First-principles data

formula; case; functional; remark; result
α-cristobalite SiO2(101) with 4.9 single silanols per nm²; band of the antisymmetric Hf-O stretch of OH bonded to Hf (one mode per cell) at the reacting site before the step Hf-O-H* + Zr(NMe2)4 → Hf-O-Zr(NMe2)3* + HNMe2 (earlier: HfCl4 binds at O-H and loses Cl as HCl, then H2O replaces the grafted group's Cl with OH, releasing HCl (three times)), 1.6 nm² cell; DFT (PBEsol); "not checked against measurements; less sure, as it couples to atoms that were held"; integrated IR absorption intensity per cell, polarised along the surface normal 1.3 km/mol
Al(N(CH3)2)Cl2 adsorbed on Al-terminated NiAl(100); -; rev-vdW-DF2; -; "ΔZPE_ads 0.02 eV; q_Bader(ads) -1.37 e; work function change upon adsorption at one adsorbate per 1.0 nm² 0.22 eV; top harmonic vibrational frequency of the adsorbed species 2990 cm^-1"
aqueous-phase Ge–Si bond scission by HF + H3O⁺ in the SiGe model cluster Ge(SiH3)2(OH)-SiH3; direct mechanism with no adduct intermediate, 3 additional explicit waters, preformed etchant complex at 1 mol/L; B3LYP-D4/C-PCM; "this method missed its lab check; ωB97M-V's barriers for Ge and SiGe are far above those from measured etch rates"; Gibbs free energy at 25 °C of the upper point relative to the lower point (points taken from the ωB97M-V barrier) 164.8 kJ mol⁻¹
a-In–Ga–Zn–O with cation ratio In:Ga:Zn = 1:4:1; "In atom (bonded to 5 O; to 6 O without the defect; 2.60 Å from the defect) at an O vacancy (charge +2; the missing O was bonded to 1 In, 1 Ga and 1 Zn; nearest metals Ga at 2.4 Å, Zn at 2.6 Å, In at 2.6 Å, Ga at 2.8 Å and Ga at 2.9 Å)"; LAK on r2SCAN geometries; "such values missed their lab check, which had only other elements; a learned potential made the glass; the sign means little, as η is near 1"; indium-115 quadrupolar coupling C_Q -190 MHz